First-principles data

At the LAK on r2SCAN geometries level, a Ga atom (bonded to 4 O; 3.61 Å from the defect) at an O vacancy (charge 0; the missing O was bonded to 3 Ga; nearest metals Ga at 1.5 Å, Ga at 1.7 Å, Ga at 1.9 Å, Ga at 3.6 Å and Ga at 3.6 Å) in amorphous indium gallium oxide with an atomic In:Ga ratio of 1:5 (remark: such values missed their lab check; a learned potential made the glass) shows a quadrupole coupling C_Q of ⁷¹Ga of -17.2 MHz.
According to HSE06 on r2SCAN geometries, a Ga atom (bonded to 4 O; 3.10 Å from the defect) at an O vacancy holding one H (charge -1; as H on metal; the missing O was bonded to 3 Ga; nearest metals Ga at 1.8 Å, Ga at 1.8 Å, Ga at 1.9 Å, Zn at 3.6 Å and Ga at 3.6 Å) in amorphous gallium zinc oxide with an atomic Ga:Zn ratio of 5:1 (remark: such values missed their lab check; a learned potential made the glass; metals trap two of the electrons) has a quadrupole coupling C_Q of ⁷¹Ga of -10.9 MHz.